First-principles data

[finite-field PBEsol] NH2/NH-terminated β-Si3N4(0001) (6.0 NH2 nm⁻², 6.0 NH nm⁻²), those unreacted N-H bonds that were held in place (21 per cell) around the step N-H* + SiPh(OMe)3 → N-SiPh(OMe)2* + MeOH, 1.5 nm² per periodic cell (remark: not checked against measurements; the product may have lower forms; each bond is taken as a local mode): summed infrared intensity of their stretches (after the step, field normal to the surface) = 202 km/mol